Within HSE06, W on C's site in 4H-SiC in P63mc (4H polytype, hexagonal (h) C site, neutral, W relaxed off the site, like an interstitial beside a vacancy) (remark: from a small supercell, whose images affect the defect strongly) is found to have a distance from W to Si (the 4th nearest Si among the neighbors of W and of its starting site) of 2.65 Å and a stretching force constant between W and Si (the 4th nearest Si among the neighbors of W and of its starting site) of 1.4 eV/Å².